{"formula": "TaMoNiAl", "sg": "F-43m", "case": "(110) surface, 10.8 Å film", "xc": "HSE", "work function [eV]": 4.46}